{"compound": "Mn₂IrO₄", "space_group": "P2/m", "method": "SevenNet-0 (machine-learned potential)", "remark": "without LO-TO splitting", "highest phonon wavenumber at q = 0 (without LO–TO splitting) [cm-1]": 508}
{"compound": "C14N2H6SeS", "space_group": "P1", "method": "r²SCAN+D3(BJ)", "remark": "without LO-TO splitting", "highest phonon wavenumber at q = 0 (without LO–TO splitting) [cm-1]": 3212}
{"compound": "Au₂CdSiTe₄", "space_group": "I-42m", "method": "PET-MAD-S 1.6 (machine-learned potential)", "remark": "without LO-TO splitting", "highest phonon wavenumber at q = 0 (without LO–TO splitting) [cm-1]": 327}
{"compound": "Pd₂Ga", "space_group": "C2/m", "method": "HSE", "remark": "without LO-TO splitting", "highest phonon wavenumber at q = 0 (without LO–TO splitting) [cm-1]": 223}
{"compound": "C₂₈H₁₆N₂", "space_group": "C2/c", "system": "at 3 GPa", "method": "rVV10", "remark": "without LO-TO splitting", "highest phonon wavenumber at q = 0 (without LO–TO splitting) [cm-1]": 3179}
{"compound": "TiCo₄Pt", "space_group": "F-43m", "method": "EAM (force field)", "remark": "without LO-TO splitting", "highest phonon wavenumber at q = 0 (without LO–TO splitting) [cm-1]": 446}
{"compound": "Be₂Si₂P₃As", "space_group": "C2", "method": "GGA-PBEsol", "remark": "without LO-TO splitting", "highest phonon wavenumber at q = 0 (without LO–TO splitting) [cm-1]": 600}
{"compound": "Mg₂Pb₃S₃Se₂", "space_group": "Imm2", "method": "MACE-MPA-0 (machine-learned potential)", "remark": "without LO-TO splitting", "highest phonon wavenumber at q = 0 (without LO–TO splitting) [cm-1]": 267}
{"compound": "GaAl2B2Sb5", "space_group": "R3m", "method": "PET-MAD-S 1.6 (machine-learned potential)", "remark": "without LO-TO splitting", "highest phonon wavenumber at q = 0 (without LO–TO splitting) [cm-1]": 585}
{"compound": "Au₂WS₄", "space_group": "I-42m", "method": "r²SCAN+rVV10", "remark": "without LO-TO splitting", "highest phonon wavenumber at q = 0 (without LO–TO splitting) [cm-1]": 438}
{"compound": "Na2LiCu3C6", "space_group": "R32", "method": "PET-OMat-S+D3(BJ) (machine-learned potential)", "remark": "without LO-TO splitting", "highest phonon wavenumber at q = 0 (without LO–TO splitting) [cm-1]": 1974}
{"compound": "Tl₂MnF₄", "space_group": "I4/mmm", "method": "WC", "remark": "without LO-TO splitting", "highest phonon wavenumber at q = 0 (without LO–TO splitting) [cm-1]": 385}
{"compound": "Pb₃CdSe₄", "space_group": "I4/mmm", "method": "MACE-MPA-0 (machine-learned potential)", "remark": "without LO-TO splitting", "highest phonon wavenumber at q = 0 (without LO–TO splitting) [cm-1]": 144}
{"compound": "C₄H₂N₂O₄", "space_group": "P2₁/c", "system": "at 3 GPa", "method": "rVV10", "remark": "without LO-TO splitting", "highest phonon wavenumber at q = 0 (without LO–TO splitting) [cm-1]": 3129}
{"compound": "Cs₂KHS₂O₈", "space_group": "C2/m", "method": "MACE-MPA-0 (machine-learned potential)", "remark": "without LO-TO splitting", "highest phonon wavenumber at q = 0 (without LO–TO splitting) [cm-1]": 1538}
{"compound": "GaSnBi₂", "space_group": "Fm-3m", "method": "SevenNet-l3i5 (machine-learned potential)", "remark": "without LO-TO splitting", "highest phonon wavenumber at q = 0 (without LO–TO splitting) [cm-1]": 71}
{"compound": "K₃AsP₂", "space_group": "C2/c", "method": "MACE-MPA-0+D3(BJ) (machine-learned potential)", "remark": "without LO-TO splitting", "highest phonon wavenumber at q = 0 (without LO–TO splitting) [cm-1]": 384}
{"compound": "Ni₄GeSi₃", "space_group": "P4mm", "method": "MACE-MPA-0 (machine-learned potential)", "remark": "without LO-TO splitting", "highest phonon wavenumber at q = 0 (without LO–TO splitting) [cm-1]": 337}
{"compound": "C₁₆H₆N₄O₄", "space_group": "P2₁", "system": "at 3 GPa", "method": "r²SCAN+D3(BJ)", "remark": "without LO-TO splitting", "highest phonon wavenumber at q = 0 (without LO–TO splitting) [cm-1]": 3327}
{"compound": "Zr₂TiAg₃", "space_group": "P4/mmm", "method": "GGA-PBEsol", "remark": "without LO-TO splitting", "highest phonon wavenumber at q = 0 (without LO–TO splitting) [cm-1]": 211}
{"compound": "Mg₅Ag₆Pb", "space_group": "Immm", "method": "GGA-PBEsol", "remark": "without LO-TO splitting", "highest phonon wavenumber at q = 0 (without LO–TO splitting) [cm-1]": 264}
{"compound": "NbAu", "space_group": "Pnma", "method": "GGA-PBEsol", "remark": "without LO-TO splitting", "highest phonon wavenumber at q = 0 (without LO–TO splitting) [cm-1]": 213}
{"compound": "Hg₆STe₅", "space_group": "P3m1", "method": "PET-MAD-S 1.6 (machine-learned potential)", "remark": "without LO-TO splitting", "highest phonon wavenumber at q = 0 (without LO–TO splitting) [cm-1]": 234}
{"compound": "UPtAs₂", "space_group": "P4/nmm", "method": "PET-OMat-S (machine-learned potential)", "remark": "without LO-TO splitting", "highest phonon wavenumber at q = 0 (without LO–TO splitting) [cm-1]": 205}